Calculated properties

a-GeTeSe (atomic ratio Ge:Te:Se = 19:54:27) by r2SCAN+rVV10 (remark: a learned potential made the glass) -> density 5.061 g/cm³, Young's modulus 18.3 GPa, mean coordination 2.43, mean bond length 2.589 Å, formation energy -0.0139 eV/atom
a-Al₃₀La₁₀O₆₀ by r2SCAN+rVV10 (remark: a learned potential made the glass) -> density 4.178 g/cm³, Young's modulus 113 GPa, mean coordination of the cations 5.10, mean bond length 2.049 Å, formation energy -3.38 eV/atom
a-Ta–Zr–Hf–O (12.2 at.% Ta, 11.9 at.% Zr, 7.2 at.% Hf and 68.7 at.% O) by r2SCAN (remark: a learned potential made the glass) -> static dielectric constant 21.2
a-GaGeSe (atomic ratio Ga:Ge:Se = 16:25:59) by r2SCAN with HSE06's shift (remark: a learned potential made the glass) -> refractive index at 1550 nm 2.739
a-SiAsSbSe (atomic ratio Si:As:Sb:Se = 11:27:18:44) by a learned potential -> density 4.383 g/cm³, number density 33.00 atoms/nm³, mean coordination 2.728
a-Hf–Y–O–N (25.3 at.% Hf, 12.4 at.% Y, 48.6 at.% O and 13.7 at.% N) by r2SCAN+rVV10 (remark: a learned potential made the glass) -> density 8.147 g/cm³, Young's modulus 134 GPa, mean coordination of the cations 6.04, mean bond length 2.183 Å, formation energy -3.29 eV/atom
a-Si–O–N (38.5 at.% Si, 30.8 at.% O and 30.8 at.% N) by r2SCAN (remark: a learned potential made the glass) -> static dielectric constant 5.96
amorphous Ge35Sb15Se50 by r2SCAN with HSE06's shift (remark: a learned potential made the glass; this method failed a lab check: Tauc gap, between like materials) -> theoretical Tauc gap 0.698 eV
a-Si–Al–O–N (37.1 at.% Si, 2.8 at.% Al, 23.4 at.% O and 36.7 at.% N) by r2SCAN+rVV10 (remark: a learned potential made the glass) -> density 2.873 g/cm³, Young's modulus 181 GPa, mean coordination of the cations 4.02, mean bond length 1.718 Å, formation energy -1.71 eV/atom
amorphous Co₃Y alloy by r2SCAN (remark: a learned potential made the glass) -> density 7.066 g/cm³, mean coordination 12.1, mean bond length 2.774 Å, formation energy 0.00554 eV/atom
amorphous Si65Al29Y6 oxynitride with 40% N by r2SCAN (remark: a learned potential made the glass) -> formation energy -2.193 eV/atom
amorphous ZrAlCo alloy (atomic ratio Zr:Al:Co = 77:16:7) by r2SCAN (remark: a learned potential made the glass) -> density 6.178 g/cm³, mean coordination 12.2, mean bond length 3.097 Å, formation energy -0.0910 eV/atom